Computed values

a-InGaZnO4 model prepared by cooling at 3 K/ps, Zn atom (bonded to 4 O and 1 H; to 4 O without the defect; 2.00 Å from the defect) at an O vacancy holding one H (charge +1; as H on metal; the missing O was bonded to 1 Ga and 2 Zn; nearest metals Ga at 1.5 Å, Zn at 2.0 Å, Zn at 2.6 Å, Ga at 2.9 Å and Ga at 2.9 Å) / LAK on r²SCAN geometries (remark: such values missed their lab check; a learned potential made the glass; includes a lasting rearrangement of the glass) / QCC C_Q for Zn-67: -17.4 MHz
amorphous 5:1:6 indium-gallium-zinc oxide, Zn atom (neighbours O at 1.97, 1.98 and 1.98 Å; H at 1.59 Å; nearest metal Zn at 2.84 Å; 1.59 Å from the defect) at an O vacancy holding one H (charge -1; as H on metal; the missing O was bonded to 2 In and 2 Zn; nearest metals In at 1.6 Å, In at 1.9 Å, In at 2.5 Å, Zn at 2.5 Å and Zn at 2.8 Å) / LAK on r²SCAN geometries (remark: such values missed their lab check; a learned potential made the glass; it may ionize in a larger cell; metals trap two of the electrons, and in HSE06 such forms are almost never as stable as charge +1; includes a lasting rearrangement of the glass) / QCC C_Q for Zn-67: 12.4 MHz / electric-field-gradient (EFG) asymmetry η: 0.07
amorphous 1:3:6 indium-gallium-zinc oxide, Zn atom (bonded to 4 O; 3.41 Å from the defect) at an O vacancy holding one H (charge -1; as H on metal; the missing O was bonded to 1 Ga and 2 Zn; nearest metals Ga at 1.5 Å, Zn at 1.7 Å, Zn at 1.8 Å, Zn at 2.7 Å and Ga at 3.3 Å) / HSE06 on r²SCAN geometries (remark: such values missed their lab check; a learned potential made the glass; metals trap two of the electrons, and in HSE06 such forms are almost never as stable as charge +1) / QCC C_Q for Zn-67: -24.1 MHz
indium zinc oxide (amorphous, 1 In per 1 Zn), Zn atom (bonded to 4 O; 3.00 Å from the defect) at an O vacancy holding two H (charge +2; as one H on metal and a hydroxyl; the missing O was bonded to 4 In; nearest metals In at 1.9 Å, In at 2.2 Å, In at 2.3 Å, In at 2.3 Å and Zn at 3.5 Å) / r2SCAN (remark: such values missed their lab check; a learned potential made the glass) / QCC C_Q for Zn-67: 33.7 MHz / electric-field-gradient (EFG) asymmetry η: 0.66
amorphous 2:1:1 indium-gallium-zinc oxide, Zn atom (bonded to 4 O; 3.72 Å from the defect) at interstitial H (charge -1; as a hydroxyl; nearest metals Ga at 2.3 Å, Ga at 2.4 Å, Zn at 2.6 Å, Zn at 2.6 Å and Zn at 2.6 Å) / HSE06 on r²SCAN geometries (remark: such values missed their lab check; a learned potential made the glass; it may ionize in a larger cell; metals trap two of the electrons, and in HSE06 such forms are almost never as stable as charge +1) / QCC C_Q for Zn-67: -10.5 MHz
amorphous 1:1:4 indium-gallium-zinc oxide, Zn atom (bonded to 5 O; to 4 O without the defect; 3.49 Å from the defect) at an O vacancy holding two H (charge 0; as two H on metals; the missing O was bonded to 4 Zn; nearest metals Zn at 1.9 Å, Zn at 2.0 Å, Zn at 2.1 Å, Zn at 2.1 Å and Zn at 3.7 Å) / HSE06 on r²SCAN geometries (remark: such values missed their lab check; a learned potential made the glass; includes a lasting rearrangement of the glass) / QCC C_Q for Zn-67: 16.5 MHz
amorphous 1:1:2 indium-gallium-zinc oxide, Zn atom (bonded to 4 O; 2.93 Å from the defect) at an O vacancy (charge +2; the missing O was bonded to 1 In, 1 Ga and 2 Zn; nearest metals Zn at 2.4 Å, In at 2.5 Å, Zn at 2.7 Å, Zn at 2.9 Å and Ga at 3.0 Å) / HSE06 on r²SCAN geometries (remark: such values missed their lab check; a learned potential made the glass; includes a lasting rearrangement of the glass) / QCC C_Q for Zn-67: 21.0 MHz
gallium zinc oxide (amorphous, 1 Ga per 5 Zn), Zn atom (bonded to 4 O; 3.73 Å from the defect) at an O vacancy (charge 0; the missing O was bonded to 2 Ga and 1 Zn; nearest metals Ga at 1.4 Å, Ga at 1.6 Å, Zn at 1.7 Å, Zn at 3.3 Å and Zn at 3.4 Å) / LAK on r²SCAN geometries (remark: such values missed their lab check; a learned potential made the glass) / QCC C_Q for Zn-67: -23.7 MHz
amorphous 4:1:1 indium-gallium-zinc oxide, Zn atom (bonded to 4 O at 1.94 to 2.08 Å), defect-free, quenched sample 3 / HSE06 on r²SCAN geometries (remark: such values missed their lab check; a learned potential made the glass) / QCC C_Q for Zn-67: 14.9 MHz
amorphous Ga-Zn oxide (Ga:Zn = 1:1), Zn atom (bonded to 4 O at 1.93 to 2.21 Å), defect-free, quenched sample 1 / HSE06 on r²SCAN geometries (remark: such values missed their lab check; a learned potential made the glass; the sign means little, as η is near 1) / QCC C_Q for Zn-67: 29.4 MHz
indium zinc oxide (amorphous, 1 In per 3 Zn), Zn atom (bonded to 4 O; 3.08 Å from the defect) at an O vacancy holding one H (charge +1; as H on metal; the missing O was bonded to 1 In and 3 Zn; nearest metals Zn at 1.7 Å, In at 2.1 Å, Zn at 2.2 Å, Zn at 2.5 Å and Zn at 3.1 Å) / LAK on r²SCAN geometries (remark: such values missed their lab check; a learned potential made the glass) / QCC C_Q for Zn-67: 14.4 MHz
amorphous 1:3:2 indium-gallium-zinc oxide, Zn atom (bonded to 4 O; 3.67 Å from the defect) at an O vacancy holding one H (charge -1; as H on metal; the missing O was bonded to 1 In and 2 Ga; nearest metals Ga at 1.5 Å, Ga at 1.7 Å, In at 2.7 Å, Zn at 3.1 Å and In at 3.5 Å) / LAK on r²SCAN geometries (remark: such values missed their lab check; a learned potential made the glass; metals trap two of the electrons, and in HSE06 such forms are almost never as stable as charge +1) / QCC C_Q for Zn-67: -30.1 MHz